Computed values

Formula  Space group  Case  Method  Remark  Nuclear quadrupole coupling constant CQ of ⁷³Ge [MHz]  Integrated spin magnetization in the atom's Voronoi volume [electrons]
α-quartz GeO2  P3121  F on O's site next to interstitial H, charge +1, spin 1/2, about C1 symmetry, nucleus: Ge with 3 O at 1.76 to 1.94 Å, part of the defect and with the most spin  PBEsol on HSE06 geometries  this charge is never the stable one  -59.5  0.416